According to r²SCAN+rVV10, C2H3CuN4 in P21/c has an effective mass of electrons of 3.30 m0.